Calculated properties

[r²SCAN+rVV10] Wulff shape of antipolar orthorhombic (Pbca) ZrO2, long axis a, with water at a chemical potential of -1.5 eV from a free molecule's energy at 0 K, built from the faces (001), (010), (011), (100), (201), (210), (211) (remark: not checked against measurements): (210) facet area fraction = 9 %